formula & symmetry & system & theory & remark & result & experiment \\
\hline
monoclinic AsGa5InSb5 & P2, No. 3 & neutral As antisite on the Sb site (As_Sb) (site 2 of 3), 24-atom cell, from the pure elements & r2SCAN+D4 & - & E_f -0.2 eV & - \\
thortveitite-type O7Si2Y2 & - & substitutional Hf impurity at the Y site (Hf_Y), 1 in 6 & LDA & doubtful: it includes the strain energy of another functional's geometry & ΔE_sub 2.7 eV & - \\
CdPSSe2 & - & isolated sheet & N12 & - & electron affinity (EA) 4.0 eV & - \\
rhombohedral MgO6SiY2 & R-3, No. 148 & neutral Si vacancy (V_Si), 40-atom cell, from the pure elements & MACE-MPA-0 (machine-learned potential) & - & E_f 12.9 eV & - \\
Ti3MoGa2 & Cmmm & - & PBEsol & without LO-TO splitting & highest Γ-point phonon frequency 318 cm⁻¹ & - \\
trigonal Mg2O4Si & P-3m1, No. 164 & substitutional Pt impurity at the Mg site (Pt_Mg) (site 2 of 2), 12.5% Pt & r2SCAN & - & computed max. energy gap near EF 1.563 eV; computed E_gap (HOMO-LUMO) 1.563 eV & undoped Mg2O4Si (forsterite, Pnma): band gap = 8.4 eV (single crystal) \\
trigonal Cd2HgS6Zn3 & P3m1, No. 156 & neutral Hg antisite on the Zn site (Hg_Zn) (site 2 of 3), 36-atom cell, from the pure elements & r2SCAN & - & E_f 1.4 eV & - \\
L12-ordered Fe3Pt & - & substitutional Sn impurity at the Pt site (Sn_Pt), 1 in 8 & PET-OMat-S (machine-learned potential) & - & ΔE_sub 0.8 eV & - \\
cubic Mo3Nb & Fm-3m, No. 225 & - & LDA & doubtful: it includes the strain energy of another functional's geometry & heat of formation -0.1 eV/atom & - \\
cubic spinel Cr2CuO4 & - & substitutional Ni impurity at the Cr site (Ni_Cr), 25% Ni & r2SCAN+rVV10 & - & N(E) within ~0.4 eV of EF 0.451 states/eV per atom; spin polarization near EF 99.35 %; total spin moment per cell 8 μB; maximum site-projected spin moment 2.360 μB & - \\
Sc2SiSe & R-3m & (11-20) surface, 11.3 Å film & LDA & - & N(E) within ~0.2 eV of EF 0.397 states/eV per atom & - \\
tetragonal AlNi2V & P4/mmm, No. 123 & substitutional Pd impurity at the Ni site (Pd_Ni), 1 in 16 & AM05 & - & N(E) within ~0.4 eV of EF 0.893 states/eV per atom & - \\
orthorhombic In2N6Sc3Y & Amm2, No. 38 & - & r2SCAN & - & a-axis lattice constant 4.646 Å; b 4.647 Å; lattice parameter c 13.87 Å & - \\
tetragonal GeO8SiSnZr & I-4m2, No. 119 & - & rigid-ion Morse (force field) & - & K0 224 GPa & - \\
triclinic FeGa2La8 & P-1, No. 2 & substitutional Ba impurity at the La site (Ba_La) (next to 4 Ga and 10 La), 1 in 24 & r2SCAN+rVV10+SOC & - & N(E) within ~0.4 eV of EF 0.902 states/eV per atom & - \\
Pb6S2SeTe3 & C2/m & neutral Pb vacancy (site 2 of 2), 36-atom cell & LDA & - & computed max. energy gap near EF 0.697 eV; computed E_gap (HOMO-LUMO) 0.000 eV & - \\